orthorhombic iron zirconium chloride FeZr6Cl14 (space group Cmce, No. 64) | r²SCAN+rVV10 shifted to the HSE06 gap | long-wavelength refractive index 2.27 | optical dielectric constant 5.18 | 589 nm refractive index 2.56 | birefringence in the long-wavelength limit 0.027 | refractive-index anisotropy at 589 nm 0.062 | threshold energy for direct absorption of 1 per micrometer 2.35 eV
tetragonal magnesium zinc tungsten nitride Mg2ZnWN4 (space group I-42m, No. 121) | r²SCAN shifted to the HSE06 gap | long-wavelength refractive index 2.30 | optical dielectric constant 5.27 | 589 nm refractive index 2.38 | birefringence in the long-wavelength limit 0.103 | refractive-index anisotropy at 589 nm 0.124 | Abbe value 21
rhombohedral calcium indium tin oxide CaIn2SnO6 (space group R3, No. 146) | r²SCAN shifted to the HSE06 gap | long-wavelength refractive index 1.94 | optical dielectric constant 3.77 | 589 nm refractive index 1.99 | birefringence in the long-wavelength limit 0.037 | refractive-index anisotropy at 589 nm 0.038 | Abbe value 27
rhombohedral mercury uranium bromide HgUBr3 (space group R-3, No. 148) | r²SCAN+rVV10 shifted to the HSE06 gap | long-wavelength refractive index 2.01 | optical dielectric constant 4.04 | 589 nm refractive index 2.13 | birefringence in the long-wavelength limit 0.067 | refractive-index anisotropy at 589 nm 0.076 | threshold energy for direct absorption of 1 per micrometer 2.56 eV
LuOsH5 (space group Cmcm) | r²SCAN shifted to the HSE06 gap | long-wavelength refractive index 2.73 | optical dielectric constant 7.46 | 589 nm refractive index 2.95 | birefringence in the long-wavelength limit 0.264 | refractive-index anisotropy at 589 nm 0.482 | threshold energy for direct absorption of 1 per micrometer 2.67 eV
orthorhombic potassium lithium lutetium antimonide K2LiLuSb2 (space group Ibam, No. 72) | r²SCAN+rVV10 shifted to the HSE06 gap | long-wavelength refractive index 2.54 | optical dielectric constant 6.46 | 589 nm refractive index 3.01 | birefringence in the long-wavelength limit 0.157 | refractive-index anisotropy at 589 nm 0.373 | threshold energy for direct absorption of 1 per micrometer 2.25 eV
orthorhombic scandium aluminum carbide Sc3AlC3 (space group Pnma, No. 62) | r²SCAN shifted to the HSE06 gap | long-wavelength refractive index 3.79 | optical dielectric constant 14.4 | 589 nm refractive index 4.38 | birefringence in the long-wavelength limit 0.329 | refractive-index anisotropy at 589 nm 0.977 | threshold energy for direct absorption of 1 per micrometer 0.74 eV
tetragonal zinc indium aluminum telluride ZnInAlTe4 (space group I-4, No. 82) | r²SCAN shifted to the HSE06 gap + SOC | long-wavelength refractive index 2.82 | optical dielectric constant 7.95 | 589 nm refractive index 3.26 | birefringence in the long-wavelength limit 0.002 | refractive-index anisotropy at 589 nm 0.076 | threshold energy for direct absorption of 1 per micrometer 1.82 eV
hexagonal B1 O9 Sm3 W1 (space group P6_3, No. 173) | r²SCAN shifted to the HSE06 gap | long-wavelength refractive index 2.02 | optical dielectric constant 4.06 | 589 nm refractive index 2.06 | birefringence in the long-wavelength limit 0.035 | refractive-index anisotropy at 589 nm 0.040 | Abbe value 36
Ba2ZnAmO6 (space group Fm-3m) | r²SCAN shifted to the HSE06 gap | long-wavelength refractive index 2.27 | optical dielectric constant 5.16 | 589 nm refractive index 2.41 | threshold energy for direct absorption of 1 per micrometer 2.70 eV | calculated absorption onset relative to the band gap 0.44 eV | threshold energy for direct absorption of 10 per micrometer 2.86 eV
rhombohedral Fe3 H6 O14 S2 Tl1 (space group R-3m, No. 166) | r²SCAN+U shifted to the HSE06 gap | long-wavelength refractive index 1.84 | optical dielectric constant 3.40 | 589 nm refractive index 1.91 | birefringence in the long-wavelength limit 0.025 | refractive-index anisotropy at 589 nm 0.033 | Abbe value 14
cubic strontium nickel titanium oxide SrNi3Ti4O12 (space group Im-3, No. 204) | r²SCAN+U shifted to the HSE06 gap | long-wavelength refractive index 2.36 | optical dielectric constant 5.56 | 589 nm refractive index 2.48 | Abbe value 14 | threshold energy for direct absorption of 1 per micrometer 3.28 eV | calculated absorption onset relative to the band gap 0.22 eV